Computed values

An excess electron self-trapped as a small polaron in FeSbSe (P21/c, No. 14) was studied in r2SCAN (remark: no self-trapped carrier was found), where its trapping energy equals 0.00 eV. Within HSE06, a carbon–magnesium defect pair (C_Al–Mg_Al) in α-Al2O3 (remark: C_Al–Mg_Al(-4) has rearranged away from the named sites; the host may rearrange around C_Al–Mg_Al(-4); C_Al–Mg_Al(-4) may not be converged; another spin is within 0.1 eV) is found to have a net spin moment (charge -4) of 0 μB. The (100) surface of ε-AuSn2 (terminated by Au over Sn) was studied in r2SCAN, where its tensile surface stress averaged over directions equals 1.1 N/m. A magnesium–hydrogen defect pair (Mg_Zn–H_i) in GaInO4Zn (P2/m, No. 10) (an ordered alloy) was studied in r2SCAN, where its binding energy (positive if they attract) (Mg_Zn(0) + H_i(+1) → Mg_Zn–H_i(+1)) equals 0.00 eV. Lanthanum substituting for calcium (La_Ca) in Ca2O8Pt3 (R-3m, No. 166) (in equilibrium with the phases into which the crystal would decompose) was studied in r²SCAN with HSE06 band edges (remark: further charges may be stable), where its formation energy with Fermi level in mid gap equals 0.80 eV. The (210) surface of ordered Hf0.25Zr0.75C (Pm-3m, No. 221) (terminated by HfZrC2 over Zr2C2) was studied in r2SCAN, where its work function equals 3.60 eV. A neutral vacant oxygen site (Va_O) in MgO3V (Cmcm, No. 63) (site 4c at 0 0.27 0.25, O-rich) was studied in r²SCAN+U, where its change of net moment equals 2 μB. An arsenic–arsenic defect pair (As_Si–As_Si) in 4H-CSi was studied in HSE06 (remark: a level of As_Si–As_Si(0) may be missing), where its net spin moment (charge 0) equals 0 μB.